Simulation summary

- NbZrTi$_{2}$Si$_{4}$ in Pm, #6, point defect Ge$_{\mathrm{Si}}$ (site 1 of 4), 12.5% Ge doping: PBEsol lattice constant a 5.084 Å, cell parameter along the b axis 3.683 Å, lattice parameter c 6.625 Å, average bond length at the dopant site (9 nearest neighbors) 2.639 Å, ΔV$_{atom}$/V$_{atom}$ 0.922 %
- cubic BaSnO$_{3}$ in Pm$\bar{3}$m, #221: PBEsol lattice constant a 4.125 Å [measured: a = 4.117 Å (cubic)]